compound; symmetry; theory; electronic density of states near the Fermi level (within about 0.2 eV) [states/eV per atom]
intermetallic WAl4; I4/m, No. 87; SOGGA; 0.505